Simulation summary

clean W(110), full inhibitor layer of tris(dimethylamino)(methyl)silane (bound by SiMe(NMe2)3 → SiC5H15N2* + C2H6N*), 1.48 nm² supercell, coverage of 1.3 molecules/nm²
functional: r2SCAN+rVV10
mean Si–W bond distance between adsorbate and surface: 2.61 Å
mean N–W bond distance between adsorbate and surface: 2.32 Å
mean Bader charge of the largest adsorbed fragment of a molecule: -0.47 e
change in the cell's dipole moment from the uninhibited surface (positive if its positive end points outward): 1.76 e Å